formula, space group, case, method, remark, formation energy [eV/atom]
SnIn2GeP4, Fmm2, -, WC, doubtful: it includes the strain energy of another functional's geometry, 0.0
PdNiSn, P-62m, -, PBEsol, -, -0.3
Ba2SnWS6, Pmn21, -, AM05, doubtful: it includes the strain energy of another functional's geometry, -1.0
Ta3MoN2, P-3m1, P-3m1 order with 25% unlike pairs, GAM, doubtful: it includes the strain energy of another functional's geometry, -0.2